Ta2GeO6 (space group Cc), S substituting for O (site 4 of 6), 1 in 24 / PBEsol / ΔE_sub 4.64 eV
Pb5Sn2Se2Te5 (space group Cm), Ga-for-Pb substitution (site 5 of 5), 1 in 15 / HSE06 (remark: doubtful: it includes the strain energy of another functional's geometry) / ΔE_sub 0.88 eV
YScInN3 (space group P2/m), C-for-N substitution (next to 3 In, 1 Sc and 2 Y), 1 in 12 / TM (remark: doubtful: it includes the strain energy of another functional's geometry) / ΔE_sub 3.42 eV
HfTi2GeO8 (space group Immm), P-for-O substitution (next to 1 Hf and 2 Ti), 1 in 32 / SevenNet-l3i5 (machine-learned potential) / ΔE_sub 7.05 eV